DFT results

HfZr2 [P6/mmm, hexagonal], neutral Hf self-interstitial (Hf_i), 36-atom cell, Zr-rich growth conditions by optB88-vdW (remark: doubtful: it includes the strain energy of another functional's geometry) => E_form 4.6 eV